{"formula": "ZnLa4Mg3", "sg": "P4/mmm, No. 123", "case": "neutral missing La atom (V_La) (14-fold site), 32-atom cell", "xc": "HSE06", "electronic DOS in a window of about ±0.4 eV centered on the Fermi energy [states/eV per atom]": 0.859}
{"formula": "CsCl-type AlPd", "case": "Cd replacing Pd (Cd_Pd), 1 in 16", "xc": "r2SCAN-L", "electronic DOS in a window of about ±0.4 eV centered on the Fermi energy [states/eV per atom]": 0.321}
{"formula": "GaSc5Te4", "sg": "I4/m, No. 87", "case": "neutral missing Te atom (V_Te), 30-atom cell", "xc": "r2SCAN+SOC", "electronic DOS in a window of about ±0.4 eV centered on the Fermi energy [states/eV per atom]": 0.532}
{"formula": "V3Ga2N", "sg": "P4132", "case": "C substituting for N, 25% C", "xc": "PBEsol", "electronic DOS in a window of about ±0.4 eV centered on the Fermi energy [states/eV per atom]": 0.607}
{"formula": "1T-TiTe2", "case": "Ge replacing Ti (Ge_Ti), 25% Ge", "xc": "LDA", "electronic DOS in a window of about ±0.4 eV centered on the Fermi energy [states/eV per atom]": 0.564}
{"formula": "V3Ta4", "sg": "P6/mmm, No. 191", "xc": "HSE06", "electronic DOS in a window of about ±0.4 eV centered on the Fermi energy [states/eV per atom]": 0.699}
{"formula": "TaCa6O8", "sg": "I4/mmm, No. 139", "case": "N replacing O (N_O) (6-fold site), 1 in 16", "xc": "r2SCAN", "electronic DOS in a window of about ±0.4 eV centered on the Fermi energy [states/eV per atom]": 0.269}
{"formula": "BaFe2Ga5", "sg": "C2/m", "xc": "PBEsol", "electronic DOS in a window of about ±0.4 eV centered on the Fermi energy [states/eV per atom]": 0.820, "spin polarisation near the Fermi level [%]": -31.41, "largest local magnetic moment (spin contribution) [Bohr magnetons]": 1.096}
{"formula": "Ir5FeSc2B2", "sg": "P4/mbm, No. 127", "xc": "rMS-RPBEl", "electronic DOS in a window of about ±0.4 eV centered on the Fermi energy [states/eV per atom]": 0.338, "spin polarisation near the Fermi level [%]": 3.40, "largest local magnetic moment (spin contribution) [Bohr magnetons]": 3.238}
{"formula": "PtNi2B", "sg": "Cmcm", "case": "neutral Ni vacancy, 24-atom cell", "xc": "PBEsol", "electronic DOS in a window of about ±0.4 eV centered on the Fermi energy [states/eV per atom]": 0.707}
{"formula": "Y4SiGeS2", "sg": "I-4m2, No. 119", "case": "Bi replacing Ge (Bi_Ge), 1 in 4", "xc": "r2SCAN", "electronic DOS in a window of about ±0.4 eV centered on the Fermi energy [states/eV per atom]": 0.158}
{"formula": "GaNi9Sc2", "sg": "P4/mmm, No. 123", "xc": "PBEsol", "electronic DOS in a window of about ±0.4 eV centered on the Fermi energy [states/eV per atom]": 0.962, "spin polarisation near the Fermi level [%]": -22.45, "largest local magnetic moment (spin contribution) [Bohr magnetons]": 0.316}
{"formula": "MnMoV4Nb2", "sg": "Cmmm, No. 65", "xc": "AM05", "electronic DOS in a window of about ±0.4 eV centered on the Fermi energy [states/eV per atom]": 1.043}
{"formula": "4H(b)-TaSe2", "xc": "r2SCAN", "electronic DOS in a window of about ±0.4 eV centered on the Fermi energy [states/eV per atom]": 0.537}
{"formula": "BiHg4KAs2", "sg": "P4mm, No. 99", "xc": "WC", "remark": "doubtful: it relaxed to a cell whose proportions differ from the given one's by over 8%", "electronic DOS in a window of about ±0.4 eV centered on the Fermi energy [states/eV per atom]": 0.393, "formation energy referenced to the P4/mmm phases of KHg4Bi3 and KHg4As3 [meV atom⁻¹]": 18.94}
{"formula": "Ru2BaBP", "sg": "I4mm, No. 107", "case": "neutral Ru antisite on the P site (Ru_P), 25-atom cell", "xc": "HSE06", "electronic DOS in a window of about ±0.4 eV centered on the Fermi energy [states/eV per atom]": 0.331}
{"formula": "face-centered cubic Au", "case": "substitutional Rh impurity (Rh_Au), 1 in 27", "xc": "PBEsol", "remark": "doubtful", "electronic DOS in a window of about ±0.4 eV centered on the Fermi energy [states/eV per atom]": 0.304}
{"formula": "Al2AgTe4", "sg": "P-42m, No. 111", "case": "neutral missing Ag atom (V_Ag), 28-atom cell", "xc": "mBEEF", "electronic DOS in a window of about ±0.4 eV centered on the Fermi energy [states/eV per atom]": 0.205}
{"formula": "La2Cu2O5", "sg": "Pbam", "case": "Pb substituting for Cu, 1 in 8", "xc": "N12", "electronic DOS in a window of about ±0.4 eV centered on the Fermi energy [states/eV per atom]": 0.231}
{"formula": "Nb2MoWB2", "sg": "Pm", "xc": "r2SCAN", "electronic DOS in a window of about ±0.4 eV centered on the Fermi energy [states/eV per atom]": 0.312, "formation energy referenced to the Cmcm phases of NbMoB and NbWB [meV atom⁻¹]": -1.458}
{"formula": "Nb5HfC4", "sg": "P-1, No. 2", "case": "neutral interstitial Hf (Hf_i), 30-atom cell", "xc": "r2SCAN", "electronic DOS in a window of about ±0.4 eV centered on the Fermi energy [states/eV per atom]": 0.382}
{"formula": "NiAs-type TiSe", "case": "Nb replacing Ti (Nb_Ti), 1 in 18", "xc": "r2SCAN+rVV10", "electronic DOS in a window of about ±0.4 eV centered on the Fermi energy [states/eV per atom]": 0.638}
{"formula": "Ta3Os", "sg": "P4/mmm", "xc": "LAK", "electronic DOS in a window of about ±0.4 eV centered on the Fermi energy [states/eV per atom]": 0.406}
{"formula": "CuAl7", "sg": "Fm-3m", "case": "neutral Cu-on-Al antisite (next to 10 Al and 2 Cu), 64-atom cell", "xc": "rev-vdW-DF2", "electronic DOS in a window of about ±0.4 eV centered on the Fermi energy [states/eV per atom]": 0.368}